rhombohedral Bi2Te3, point defect Mo_Bi
functional: HSE06
remark: this method missed its lab check
only stable charge: 0.00 e